Simulation summary

band alignment (HSE06, as a correction to r2SCAN+rVV10) gives the Ga(OH)2F (100) surface (P212121, orthorhombic) (atoms: as cut, against: InP) a HSE06 conduction band offset relative to InP of 0.37 eV, a HSE06 hole injection barrier from InP of 4.19 eV and a HSE06 limiting barrier height for carriers from InP of 0.37 eV.